Simulation summary

| Formula | Symmetry | Functional | Volume [Å³ per atom] |
|---|---|---|---|
| Pd2Sc7Te2 | Imm2, orthorhombic | r²SCAN | 23 |